Simulation summary

Formula, System, Theory, Length of the breaking C-H bond in the transition state [Å], d(H–O) at the transition state for the incipient bond [Å], "Imaginary frequency of the transition state (magnitude, rigid slab) [cm-1]", net QTAIM charge on the adsorbate in the transition state [e], ZPE correction to the forward barrier [eV]
reaction Ru(dmbd)* + O* → Ru(CH3C(CH)C(CH2)CH3)* + OH* on Ru(0001), "dmbd: 2,3-dimethylbutadiene", rev-vdW-DF2, 1.53, 1.14, 896, -0.52, -0.16
the reaction CHCHCCHO* + O* → CHCHCCO* + OH* on Cu(111), -, rev-vdW-DF2, 1.37, 1.27, 1610, -1.72, -0.17